First-principles data

formula	symmetry	system	functional	remark	result
Ni₃₁FeMo₁₆	Fmm2	-	PBEsol	the magnetic order is undecided	total magnetic moment per atom 0.02 μ_B/atom
CuZr₄P	P4/mcc	compare: mixture	LDA against the same mixture relaxed again	-	energy above the competing phase assemblage in the local-density approximation 63 meV per atom
ordered AlSb₀.₂₅As₀.₇₅	P4̄3m	-	r2SCAN+rVV10	-	bulk modulus K 71 GPa
ZnTi₂C MAX phase	-	(0001) slab	LDA	-	E_surf 1.86 J/m^2
CuAl2-type NiTa₂	I4/mcm	(3 1 0) slab, NSP calculation	r2SCAN	-	E_surf 3.02 J/m^2
Tl₃Eu	P6₃/mmc	-	r2SCAN+rVV10	-	highest magnetic moment on any atom 6.90 μB; saturation magnetization 0.00 T; modulus of the electron spin polarization P(E_F) 0.00 %; ferromagnetic stabilization energy relative to the lowest competing magnetic order -11 meV per magnetic atom
Al₂Sr₃As₄	C2/c	(0 1 0) slab	r2SCAN+rVV10	-	E_surf 0.76 J/m^2
Te₂O₃F₂	P1̄	-	HSE06+D3	-	calculated VBM–CBM gap 4.77 eV
tetraphosphorus hexasulfide	P2₁/c	Sn incorporated on the P sublattice	the study of a defect in HSE06 (with r2SCAN+rVV10's lattice and size correction)	-	donor level below the CBM (HSE06) 1.92 eV; defect acceptor charge transition level (CTL) relative to E_V from the HSE06 hybrid functional 1.41 eV; HSE06-calculated depth ΔE of the deepest defect level from the closer of E_c and E_v 1.41 eV
lead aluminate	Ama2	neutral vacancy on the O sublattice	r2SCAN	-	vacancy-induced change in total magnetic moment 0.00 μB
BiLu₂O₂	I4/mmm	(1 0 1) slab	r2SCAN	-	E_surf 0.90 J/m^2
ScV2O6	Cm	-	r2SCAN+U	-	bulk modulus K 47 GPa